Calculated properties

At the DFT (r2SCAN) level, tetragonal NaLaVO4 [P4/nmm] shows a formation energy of -2.95 eV per atom.
At the DFT (r2SCAN) level, Sr2Sc6O3 [I4/mmm] shows a density of 3.74 g/cm³, an energy above competing phases of 453 meV/atom, a cohesive energy of 4.60 eV/atom and a states at Fermi level of 0.81 per eV per atom.